Calculated properties

Within MS-PBEl, monoclinic Ta<sub>2</sub>Ag<sub>2</sub>Se<sub>5</sub>S (Cm) (remark: doubtful: it includes the strain energy of another functional's geometry) is found to have a mixing energy relative to AgTaS<sub>3</sub> and AgTaSe<sub>3</sub> in the Cmcm structure of 4.923 meV per atom.